InAlTe3 in P63/mmc | DFT-PBE | lattice constant a 4.607 Å | lattice constant c 17.66 Å | density 5.368 g/cm³ | mean distance to the nearest neighbour 2.818 Å